We ran HISS on a (010) slab of AgTl2CrCl6 in C2/m (13.8 Å thick film) and found that its net magnetic moment μ is 0.30 μB/atom.

When barium on the yttrium site (Ba_Y) (site 1 of 2) in bixbyite yttrium oxide (sublattice concentration 1/16) is calculated with r2SCAN+rVV10, the energy of substitution is 5.74 eV.

When a neutral oxygen interstitial defect (O_i) in VCr2AlB4 in Pmmm (supercell size: 32 atoms) is calculated with HSE06, the mean density of states in a window of roughly ±0.4 eV centred on E_F is 0.242 states/eV per atom.

We ran WC on a (100) slab of tin arsenide in I4mm (7.9 Å thick film) and found that its vacuum work function is 4.48 eV.